Relaxed structures from a DFT study of Sn on Si's site at the Si core of the Frank partial of vacancy type in SiC (P63mc)

They can include metastable forms and reference structures, such as a clean host or a free molecule. Learned potentials proposed many of the starting structures, and made any amorphous part.

The defect in the perfect supercell (C384Si383Sn, charge -2), relaxed in r2SCAN:
768
Lattice="15.992 -20.1532 0 15.992 20.1532 0 0 0 12.3107" pbc="T T T"
C 15.99 -18.059 -0.001
Si 17.788 -17.588 -0.001
C 17.783 -15.705 0.003
Si 15.989 -15.106 0.002
C 10.658 -13.226 0
C 15.99 -13.218 0
C 21.321 -13.227 0
Si 14.212 -12.59 -0.001
Si 19.546 -12.592 -0.001
C 10.661 -8.188 -0.001
C 15.991 -8.187 -0.001
C 21.321 -8.189 -0.001
Si 7.108 -7.561 -0.001
Si 12.437 -7.557 -0.001
Si 17.767 -7.557 -0.001
Si 23.098 -7.559 -0.001
C 7.108 -5.667 0.003
C 12.436 -5.663 0.003
C 17.765 -5.663 0.003
C 23.095 -5.665 0.003
Si 5.332 -5.045 0.003
Si 10.66 -5.04 0.003
Si 15.989 -5.039 0.003
Si 21.319 -5.04 0.002
Si 26.648 -5.043 0.002
C 5.334 -3.156 0
C 10.662 -3.152 0
C 15.991 -3.151 0
C 21.319 -3.152 0
C 26.647 -3.154 0
Si 3.556 -2.531 -0.001
Si 8.887 -2.522 -0.001
Si 14.215 -2.52 -0.001
Si 19.543 -2.521 -0.001
Si 24.87 -2.522 -0.001
C 5.332 1.886 -0.001
C 10.662 1.886 -0.001
C 15.991 1.886 -0.001
C 21.32 1.886 -0.001
Si 7.109 2.517 -0.001
Si 12.438 2.517 0
Si 17.767 2.517 -0.001
Si 23.096 2.517 -0.001
Si 28.426 2.521 -0.001
C 7.105 4.412 0.003
C 12.435 4.411 0.003
C 17.765 4.411 0.003
C 23.095 4.412 0.003
C 28.427 4.418 0.003
Si 5.329 5.037 0.003
Si 10.659 5.035 0.003
Si 15.989 5.035 0.003
Si 21.319 5.035 0.003
Si 26.649 5.038 0.002
C 10.66 6.924 0
C 15.99 6.923 0
C 21.321 6.924 0
Si 8.883 7.555 -0.001
Si 14.214 7.554 -0.001
Si 19.544 7.554 -0.001
Si 24.874 7.556 -0.001
C 10.659 11.96 -0.001
C 15.991 11.959 -0.001
C 21.324 11.958 -0.001
Si 12.435 12.589 -0.001
Si 17.767 12.591 -0.001
C 12.431 14.482 0.003
C 17.766 14.486 0.003
Si 15.988 15.117 0.003
C 15.989 17.021 0
Si 14.174 17.599 -0.001
Si 13.316 -15.101 1.545
Si 18.661 -15.101 1.545
C 13.32 -13.217 1.539
C 18.659 -13.217 1.542
Si 11.545 -12.592 1.538
Si 16.88 -12.59 1.539
C 11.549 -10.699 1.534
C 16.882 -10.697 1.535
C 22.212 -10.702 1.535
Si 7.997 -10.079 1.535
Si 13.326 -10.075 1.535
Si 18.659 -10.075 1.536
C 7.996 -8.191 1.538
C 13.326 -8.187 1.538
C 18.656 -8.187 1.538
C 23.986 -8.191 1.538
Si 9.772 -7.559 1.539
Si 15.102 -7.557 1.538
Si 20.433 -7.558 1.538
Si 25.762 -7.562 1.538
C 9.772 -5.665 1.542
C 15.101 -5.663 1.542
C 20.43 -5.664 1.542
C 25.759 -5.667 1.542
Si 7.995 -5.042 1.542
Si 13.324 -5.039 1.541
Si 18.654 -5.039 1.541
Si 23.983 -5.041 1.542
C 2.679 -3.172 1.542
C 7.999 -3.153 1.539
C 13.327 -3.151 1.539
C 18.655 -3.151 1.539
C 23.983 -3.153 1.539
C 29.304 -3.172 1.549
Si 6.223 -2.523 1.538
Si 11.551 -2.521 1.538
Si 16.879 -2.52 1.538
Si 22.207 -2.521 1.538
Si 27.529 -2.526 1.543
C 6.227 -0.628 1.535
C 11.553 -0.627 1.534
C 16.881 -0.626 1.534
C 22.206 -0.627 1.535
Si 8.002 -0.003 1.535
Si 13.329 -0.002 1.535
Si 18.656 -0.002 1.535
Si 23.981 -0.003 1.537
C 2.665 1.887 1.537
C 7.998 1.886 1.538
C 13.327 1.886 1.538
C 18.655 1.886 1.538
C 23.984 1.886 1.538
C 29.316 1.887 1.537
Si 4.445 2.519 1.54
Si 9.774 2.517 1.538
Si 15.103 2.517 1.538
Si 20.431 2.517 1.538
Si 25.76 2.517 1.539
C 4.442 4.414 1.543
C 9.771 4.411 1.542
C 15.1 4.411 1.542
C 20.43 4.411 1.542
C 25.76 4.412 1.542
Si 7.994 5.036 1.542
Si 13.324 5.035 1.541
Si 18.654 5.035 1.541
Si 23.984 5.036 1.541
C 7.995 6.924 1.539
C 13.325 6.923 1.539
C 18.656 6.923 1.539
C 23.986 6.924 1.539
Si 6.218 7.556 1.538
Si 11.549 7.554 1.538
Si 16.879 7.554 1.538
Si 22.21 7.554 1.538
C 11.55 9.448 1.535
C 16.881 9.448 1.534
C 22.212 9.448 1.535
Si 7.996 10.074 1.535
Si 13.327 10.071 1.535
Si 18.658 10.072 1.535
C 13.325 11.96 1.538
C 18.657 11.96 1.537
Si 15.102 12.59 1.537
Si 20.436 12.588 1.538
C 15.099 14.485 1.542
C 20.437 14.48 1.542
Si 13.317 15.1 1.546
Si 18.662 15.1 1.543
Si 15.091 -17.587 1.556
C 15.091 -15.705 1.556
C 27.505 -0.629 1.552
Si 2.705 -0.009 1.564
Si 29.27 -0.009 1.552
Si 16.899 17.599 1.569
C 0.986 -0.694 1.696
C 15.99 -18.266 3.075
Si 17.768 -17.632 3.077
C 17.765 -15.735 3.079
Si 15.989 -15.101 3.087
C 10.658 -13.227 3.078
C 15.992 -13.216 3.081
C 21.322 -13.227 3.078
Si 14.213 -12.591 3.078
Si 19.547 -12.592 3.079
C 8.885 -10.703 3.074
C 14.216 -10.698 3.074
C 19.547 -10.698 3.075
Si 10.661 -10.077 3.074
Si 15.993 -10.075 3.075
Si 21.324 -10.077 3.074
C 10.661 -8.189 3.077
C 15.991 -8.187 3.077
C 21.321 -8.189 3.076
Si 7.108 -7.561 3.078
Si 12.437 -7.557 3.077
Si 17.767 -7.557 3.077
Si 23.097 -7.559 3.077
C 7.108 -5.667 3.081
C 12.436 -5.664 3.081
C 17.765 -5.663 3.081
C 23.094 -5.665 3.081
Si 5.332 -5.044 3.081
Si 10.66 -5.04 3.08
Si 15.989 -5.039 3.08
Si 21.318 -5.04 3.08
Si 26.646 -5.045 3.082
C 5.337 -3.156 3.079
C 10.663 -3.152 3.078
C 15.991 -3.151 3.078
C 21.319 -3.152 3.078
C 26.644 -3.157 3.081
Si 3.564 -2.526 3.081
Si 8.887 -2.522 3.077
Si 14.215 -2.52 3.077
Si 19.543 -2.521 3.077
Si 24.869 -2.523 3.079
C 3.59 -0.629 3.091
C 8.89 -0.627 3.073
C 14.217 -0.626 3.073
C 19.544 -0.626 3.074
C 24.862 -0.628 3.079
C 30.207 -0.632 3.07
Si 0.009 -0.009 3.115
Si 5.352 -0.003 3.083
Si 10.666 -0.002 3.074
Si 15.992 -0.002 3.074
Si 21.319 -0.002 3.075
Si 26.633 -0.003 3.083
C 5.335 1.887 3.078
C 10.662 1.886 3.076
C 15.991 1.886 3.076
C 21.32 1.886 3.077
C 26.647 1.887 3.079
Si 7.11 2.518 3.078
Si 12.438 2.517 3.077
Si 17.767 2.517 3.077
Si 23.095 2.517 3.078
Si 28.424 2.519 3.078
C 7.107 4.413 3.081
C 12.436 4.411 3.081
C 17.765 4.411 3.081
C 23.095 4.412 3.081
C 28.423 4.414 3.082
Si 5.33 5.037 3.081
Si 10.659 5.035 3.08
Si 15.989 5.035 3.08
Si 21.319 5.036 3.08
Si 26.647 5.038 3.081
C 10.66 6.923 3.078
C 15.991 6.923 3.078
C 21.321 6.924 3.078
Si 8.883 7.555 3.077
Si 14.214 7.553 3.077
Si 19.544 7.554 3.077
Si 24.874 7.556 3.077
C 8.884 9.449 3.073
C 14.216 9.447 3.073
C 19.547 9.448 3.073
Si 10.661 10.072 3.074
Si 15.992 10.071 3.074
Si 21.324 10.072 3.074
C 10.658 11.959 3.077
C 15.991 11.959 3.076
C 21.323 11.96 3.077
Si 12.435 12.587 3.079
Si 17.768 12.589 3.078
C 12.43 14.479 3.084
C 17.766 14.482 3.082
Si 15.986 15.099 3.086
C 15.986 16.981 3.089
Si 14.212 17.622 3.077
Si 15.101 -17.633 4.617
C 15.099 -15.738 4.621
Si 13.322 -15.115 4.619
Si 18.655 -15.114 4.619
C 13.325 -13.226 4.616
C 18.657 -13.225 4.617
Si 11.548 -12.596 4.616
Si 16.881 -12.591 4.618
C 11.551 -10.702 4.612
C 16.882 -10.697 4.613
C 22.212 -10.703 4.612
Si 7.997 -10.079 4.613
Si 13.327 -10.076 4.613
Si 18.659 -10.075 4.614
C 7.996 -8.191 4.616
C 13.326 -8.188 4.615
C 18.656 -8.187 4.616
C 23.986 -8.192 4.615
Si 9.772 -7.559 4.616
Si 15.102 -7.557 4.616
Si 20.433 -7.558 4.616
Si 25.762 -7.562 4.616
C 9.772 -5.665 4.62
C 15.101 -5.663 4.62
C 20.43 -5.664 4.619
C 25.758 -5.668 4.62
Si 7.996 -5.042 4.62
Si 13.325 -5.039 4.619
Si 18.654 -5.039 4.619
Si 23.982 -5.042 4.62
C 2.666 -3.154 4.617
C 8 -3.154 4.617
C 13.327 -3.151 4.616
C 18.654 -3.151 4.616
C 23.981 -3.154 4.618
C 29.313 -3.157 4.617
Si 6.225 -2.523 4.617
Si 11.551 -2.521 4.616
Si 16.879 -2.52 4.616
Si 22.206 -2.521 4.617
Si 27.536 -2.524 4.617
C 0.893 -0.63 4.637
C 6.236 -0.628 4.617
C 11.554 -0.626 4.612
C 16.88 -0.626 4.612
C 22.204 -0.627 4.614
C 27.537 -0.628 4.613
Si 2.673 -0.005 4.617
Si 8.007 -0.003 4.615
Si 13.329 -0.002 4.612
Si 18.655 -0.002 4.613
Si 23.979 -0.002 4.616
Si 29.315 -0.005 4.613
C 2.666 1.886 4.615
C 7.999 1.886 4.616
C 13.327 1.886 4.615
C 18.655 1.886 4.615
C 23.983 1.887 4.616
C 29.316 1.886 4.615
Si 4.443 2.517 4.616
Si 9.775 2.517 4.616
Si 15.103 2.517 4.616
Si 20.431 2.517 4.616
Si 25.759 2.519 4.617
C 4.439 4.412 4.62
C 9.771 4.412 4.62
C 15.101 4.411 4.62
C 20.43 4.411 4.619
C 25.759 4.413 4.62
Si 7.995 5.036 4.62
Si 13.324 5.035 4.619
Si 18.654 5.035 4.619
Si 23.983 5.037 4.619
C 7.995 6.924 4.617
C 13.325 6.923 4.616
C 18.656 6.923 4.616
C 23.986 6.925 4.617
Si 6.219 7.556 4.616
Si 11.549 7.553 4.616
Si 16.879 7.553 4.616
Si 22.209 7.555 4.616
C 11.55 9.447 4.612
C 16.882 9.447 4.612
C 22.212 9.449 4.613
Si 7.996 10.073 4.613
Si 13.327 10.07 4.613
Si 18.658 10.072 4.613
C 13.324 11.957 4.616
C 18.657 11.959 4.616
Si 15.1 12.586 4.617
Si 20.434 12.591 4.616
C 15.096 14.478 4.622
C 20.432 14.486 4.62
Si 13.32 15.107 4.62
Si 18.655 15.109 4.619
Si 16.879 17.627 4.622
C 15.99 -18.266 6.154
Si 17.768 -17.636 6.155
C 17.766 -15.74 6.158
Si 15.989 -15.114 6.158
C 10.659 -13.228 6.155
C 15.991 -13.225 6.155
C 21.322 -13.228 6.155
Si 14.214 -12.595 6.154
Si 19.546 -12.595 6.154
C 8.886 -10.703 6.151
C 14.216 -10.7 6.151
C 19.547 -10.701 6.151
Si 10.662 -10.078 6.152
Si 15.993 -10.074 6.152
Si 21.323 -10.078 6.152
C 10.661 -8.19 6.154
C 15.991 -8.187 6.154
C 21.321 -8.19 6.154
Si 7.107 -7.56 6.155
Si 12.437 -7.558 6.155
Si 17.767 -7.557 6.155
Si 23.097 -7.56 6.155
C 7.106 -5.666 6.158
C 12.436 -5.664 6.158
C 17.765 -5.663 6.158
C 23.093 -5.666 6.158
Si 5.33 -5.042 6.158
Si 10.661 -5.04 6.158
Si 15.989 -5.039 6.158
Si 21.318 -5.041 6.158
Si 26.647 -5.044 6.158
C 5.333 -3.153 6.155
C 10.664 -3.152 6.155
C 15.991 -3.151 6.155
C 21.318 -3.152 6.155
C 26.647 -3.155 6.155
Si 3.557 -2.523 6.155
Si 8.889 -2.522 6.155
Si 14.215 -2.52 6.155
Si 19.542 -2.521 6.155
Si 24.871 -2.522 6.154
C 3.565 -0.628 6.151
C 8.896 -0.627 6.151
C 14.217 -0.626 6.151
C 19.542 -0.626 6.151
C 24.872 -0.627 6.151
C 30.205 -0.629 6.151
Si 0 -0.003 6.151
Si 5.341 -0.003 6.151
Si 10.668 -0.002 6.152
Si 15.992 -0.002 6.152
Si 21.317 -0.002 6.152
Si 26.649 -0.003 6.151
C 5.333 1.886 6.154
C 10.664 1.886 6.154
C 15.991 1.886 6.154
C 21.319 1.886 6.154
C 26.649 1.886 6.154
Si 7.11 2.517 6.155
Si 12.439 2.517 6.155
Si 17.767 2.517 6.155
Si 23.094 2.518 6.155
Si 28.426 2.517 6.155
C 7.105 4.412 6.159
C 12.436 4.411 6.158
C 17.765 4.411 6.158
C 23.094 4.412 6.158
C 28.425 4.413 6.158
Si 5.329 5.037 6.158
Si 10.66 5.035 6.158
Si 15.989 5.035 6.158
Si 21.318 5.036 6.158
Si 26.649 5.037 6.158
C 10.66 6.923 6.155
C 15.991 6.923 6.155
C 21.32 6.924 6.155
Si 8.884 7.555 6.155
Si 14.214 7.553 6.155
Si 19.544 7.554 6.155
Si 24.875 7.556 6.154
C 8.885 9.449 6.151
C 14.216 9.446 6.151
C 19.547 9.448 6.151
Si 10.661 10.072 6.152
Si 15.993 10.07 6.152
Si 21.323 10.073 6.152
C 10.659 11.96 6.154
C 15.991 11.957 6.154
C 21.323 11.961 6.154
Si 12.435 12.589 6.155
Si 17.767 12.59 6.155
C 12.431 14.484 6.158
C 17.765 14.485 6.159
Si 15.986 15.105 6.158
C 15.987 16.993 6.155
Si 14.211 17.628 6.154
Si 15.101 -17.633 7.693
C 15.099 -15.738 7.696
Si 13.322 -15.115 7.696
Si 18.655 -15.114 7.697
C 13.325 -13.226 7.694
C 18.657 -13.225 7.693
Si 11.548 -12.596 7.693
Si 16.881 -12.591 7.691
C 11.551 -10.701 7.69
C 16.882 -10.697 7.689
C 22.212 -10.703 7.69
Si 7.997 -10.079 7.69
Si 13.327 -10.076 7.69
Si 18.659 -10.075 7.69
C 7.996 -8.191 7.693
C 13.326 -8.188 7.693
C 18.656 -8.187 7.693
C 23.986 -8.192 7.693
Si 9.772 -7.559 7.693
Si 15.102 -7.557 7.694
Si 20.433 -7.558 7.694
Si 25.762 -7.562 7.693
C 9.772 -5.665 7.697
C 15.101 -5.663 7.697
C 20.43 -5.664 7.697
C 25.758 -5.668 7.696
Si 7.996 -5.042 7.696
Si 13.325 -5.039 7.697
Si 18.654 -5.039 7.697
Si 23.982 -5.042 7.696
C 2.666 -3.154 7.693
C 8 -3.154 7.693
C 13.327 -3.151 7.694
C 18.654 -3.151 7.694
C 23.981 -3.154 7.693
C 29.313 -3.157 7.693
Si 6.225 -2.523 7.692
Si 11.551 -2.521 7.694
Si 16.879 -2.52 7.694
Si 22.206 -2.521 7.693
Si 27.536 -2.524 7.692
C 0.893 -0.63 7.664
C 6.236 -0.628 7.684
C 11.554 -0.626 7.691
C 16.88 -0.626 7.69
C 22.205 -0.627 7.688
C 27.537 -0.628 7.689
Si 2.674 -0.005 7.685
Si 8.007 -0.003 7.688
Si 13.329 -0.002 7.691
Si 18.655 -0.002 7.691
Si 23.979 -0.002 7.687
Si 29.315 -0.005 7.69
C 2.666 1.886 7.693
C 7.999 1.886 7.692
C 13.327 1.886 7.693
C 18.655 1.886 7.693
C 23.983 1.887 7.692
C 29.316 1.886 7.693
Si 4.443 2.517 7.693
Si 9.775 2.517 7.693
Si 15.103 2.517 7.694
Si 20.431 2.517 7.694
Si 25.759 2.519 7.692
C 4.439 4.412 7.697
C 9.771 4.412 7.697
C 15.101 4.411 7.697
C 20.43 4.411 7.697
C 25.759 4.413 7.696
Si 7.995 5.036 7.696
Si 13.324 5.035 7.697
Si 18.654 5.035 7.697
Si 23.983 5.037 7.696
C 7.995 6.924 7.694
C 13.325 6.923 7.694
C 18.656 6.923 7.694
C 23.986 6.925 7.694
Si 6.219 7.556 7.693
Si 11.549 7.553 7.694
Si 16.879 7.553 7.694
Si 22.209 7.555 7.693
C 11.55 9.447 7.69
C 16.882 9.447 7.69
C 22.212 9.449 7.689
Si 7.996 10.073 7.69
Si 13.327 10.07 7.69
Si 18.658 10.071 7.69
C 13.324 11.957 7.692
C 18.657 11.959 7.692
Si 15.1 12.586 7.692
Si 20.434 12.591 7.693
C 15.096 14.478 7.694
C 20.432 14.486 7.697
Si 13.32 15.107 7.695
Si 18.655 15.109 7.697
Si 16.879 17.627 7.688
C 15.99 -18.266 9.234
Si 17.768 -17.632 9.232
C 17.765 -15.735 9.238
Si 15.989 -15.101 9.229
C 10.658 -13.227 9.233
C 15.992 -13.216 9.229
C 21.322 -13.227 9.232
Si 14.213 -12.591 9.231
Si 19.547 -12.592 9.23
C 8.885 -10.703 9.228
C 14.216 -10.698 9.228
C 19.547 -10.698 9.227
Si 10.661 -10.077 9.229
Si 15.993 -10.075 9.229
Si 21.324 -10.077 9.229
C 10.661 -8.189 9.231
C 15.991 -8.187 9.232
C 21.321 -8.189 9.232
Si 7.108 -7.561 9.232
Si 12.437 -7.557 9.232
Si 17.767 -7.557 9.232
Si 23.097 -7.56 9.232
C 7.108 -5.667 9.236
C 12.436 -5.664 9.236
C 17.765 -5.663 9.236
C 23.094 -5.665 9.236
Si 5.332 -5.044 9.235
Si 10.66 -5.04 9.235
Si 15.989 -5.039 9.236
Si 21.318 -5.04 9.235
Si 26.647 -5.045 9.233
C 5.337 -3.156 9.231
C 10.663 -3.152 9.233
C 15.991 -3.151 9.233
C 21.319 -3.152 9.233
C 26.644 -3.157 9.229
Si 3.564 -2.526 9.229
Si 8.887 -2.522 9.232
Si 14.215 -2.52 9.232
Si 19.543 -2.521 9.232
Si 24.869 -2.523 9.23
C 3.59 -0.629 9.21
C 8.89 -0.627 9.229
C 14.217 -0.626 9.229
C 19.544 -0.626 9.229
C 24.862 -0.628 9.223
C 30.207 -0.632 9.231
Si 0.008 -0.009 9.187
Si 5.352 -0.003 9.22
Si 10.665 -0.002 9.229
Si 15.992 -0.002 9.23
Si 21.319 -0.002 9.229
Si 26.633 -0.003 9.22
C 5.335 1.887 9.23
C 10.662 1.886 9.232
C 15.991 1.886 9.232
C 21.32 1.886 9.232
C 26.647 1.887 9.229
Si 7.11 2.518 9.232
Si 12.438 2.517 9.233
Si 17.767 2.517 9.233
Si 23.096 2.517 9.232
Si 28.424 2.519 9.231
C 7.107 4.413 9.236
C 12.436 4.411 9.236
C 17.765 4.411 9.236
C 23.095 4.412 9.236
C 28.423 4.415 9.235
Si 5.33 5.037 9.234
Si 10.659 5.035 9.236
Si 15.989 5.035 9.236
Si 21.319 5.036 9.236
Si 26.647 5.038 9.235
C 10.66 6.923 9.233
C 15.991 6.923 9.233
C 21.321 6.924 9.233
Si 8.883 7.555 9.232
Si 14.214 7.553 9.232
Si 19.544 7.554 9.232
Si 24.874 7.556 9.232
C 8.884 9.449 9.229
C 14.216 9.447 9.229
C 19.547 9.448 9.229
Si 10.661 10.072 9.229
Si 15.992 10.071 9.229
Si 21.324 10.072 9.229
C 10.658 11.959 9.232
C 15.991 11.959 9.232
C 21.323 11.96 9.231
Si 12.434 12.587 9.231
Si 17.768 12.589 9.232
C 12.43 14.479 9.232
C 17.766 14.482 9.235
Si 15.986 15.099 9.23
C 15.986 16.98 9.221
Si 14.212 17.622 9.232
C 0.987 -0.695 10.604
Si 2.706 -0.009 10.738
Si 16.899 17.599 10.739
Si 15.09 -17.587 10.754
C 15.09 -15.705 10.76
Si 13.316 -15.101 10.771
Si 18.661 -15.101 10.771
C 13.32 -13.217 10.771
C 18.659 -13.217 10.768
Si 11.545 -12.591 10.771
Si 16.88 -12.59 10.77
C 11.549 -10.698 10.768
C 16.882 -10.697 10.767
C 22.212 -10.702 10.767
Si 7.997 -10.079 10.768
Si 13.326 -10.075 10.768
Si 18.659 -10.075 10.768
C 7.996 -8.191 10.77
C 13.326 -8.187 10.771
C 18.656 -8.187 10.771
C 23.986 -8.191 10.771
Si 9.772 -7.559 10.771
Si 15.102 -7.557 10.771
Si 20.433 -7.558 10.771
Si 25.762 -7.562 10.771
C 9.772 -5.665 10.775
C 15.101 -5.663 10.775
C 20.43 -5.664 10.775
C 25.759 -5.667 10.774
Si 7.995 -5.042 10.774
Si 13.324 -5.039 10.774
Si 18.654 -5.039 10.774
Si 23.983 -5.041 10.774
C 2.679 -3.172 10.768
C 7.999 -3.153 10.772
C 13.326 -3.151 10.772
C 18.655 -3.151 10.772
C 23.983 -3.153 10.771
C 29.304 -3.172 10.761
Si 6.223 -2.523 10.771
Si 11.551 -2.521 10.771
Si 16.879 -2.52 10.771
Si 22.207 -2.521 10.771
Si 27.53 -2.526 10.765
C 6.226 -0.628 10.767
C 11.553 -0.627 10.768
C 16.881 -0.626 10.768
C 22.206 -0.627 10.767
C 27.505 -0.629 10.751
Si 8.002 -0.003 10.768
Si 13.329 -0.002 10.768
Si 18.656 -0.002 10.768
Si 23.981 -0.003 10.767
Si 29.271 -0.009 10.751
C 2.665 1.887 10.771
C 7.998 1.886 10.771
C 13.327 1.886 10.771
C 18.655 1.886 10.771
C 23.984 1.886 10.77
C 29.316 1.888 10.771
Si 4.444 2.518 10.77
Si 9.774 2.517 10.771
Si 15.103 2.517 10.771
Si 20.431 2.517 10.771
Si 25.76 2.517 10.771
C 4.442 4.414 10.774
C 9.771 4.411 10.775
C 15.1 4.411 10.775
C 20.43 4.411 10.775
C 25.76 4.412 10.775
Si 7.994 5.036 10.774
Si 13.324 5.035 10.774
Si 18.654 5.035 10.774
Si 23.984 5.036 10.774
C 7.995 6.924 10.772
C 13.325 6.923 10.772
C 18.656 6.923 10.772
C 23.986 6.925 10.772
Si 6.218 7.556 10.771
Si 11.549 7.554 10.771
Si 16.879 7.553 10.771
Si 22.21 7.554 10.771
C 11.55 9.448 10.768
C 16.881 9.448 10.768
C 22.212 9.448 10.767
Si 7.996 10.074 10.768
Si 13.327 10.071 10.768
Si 18.658 10.072 10.768
C 13.325 11.959 10.77
C 18.657 11.96 10.771
Si 15.102 12.59 10.772
Si 20.436 12.588 10.771
C 15.099 14.485 10.775
C 20.437 14.48 10.775
Si 13.317 15.1 10.769
Si 18.662 15.1 10.773
Sn 15.991 -20.149 12.306
C 8.885 -10.703 12.306
C 14.215 -10.697 12.306
C 19.547 -10.698 12.306
Si 10.661 -10.076 12.307
Si 15.992 -10.074 12.307
Si 21.323 -10.077 12.307
C 30.014 -0.694 12.306
C 3.556 -0.632 12.306
C 8.89 -0.627 12.306
C 14.217 -0.626 12.306
C 19.544 -0.626 12.306
C 24.866 -0.627 12.306
Si 5.336 -0.005 12.307
Si 10.665 -0.002 12.307
Si 15.992 -0.002 12.307
Si 21.319 -0.002 12.307
Si 26.64 -0.004 12.307
C 26.649 1.886 12.309
C 8.884 9.449 12.306
C 14.216 9.447 12.306
C 19.547 9.448 12.306
Si 10.661 10.072 12.307
Si 15.993 10.071 12.307
Si 21.324 10.071 12.307
